HSE06 run on trigonal GaIn₃Se₃S (P3m1, no. 156), neutral Se-site vacancy (V_Se) (site 2 of 3), 32-atom simulation cell (remark: doubtful) finished: calculated widest band gap in the vicinity of the Fermi level = 0.431 eV